DFT results

molybdenite (MoS$_2$) (P6$_3$/mmc, No. 194), carbon atom occupying a sulfur lattice site, C_3v-symmetric center with charge 0, 2H host at measured lattice parameters
functional: r2SCAN meta-GGA
average distance between the defect C atom and 3 neighboring Mo atoms: 2.015 Å
total spin moment m$_{spin}$: 0 μB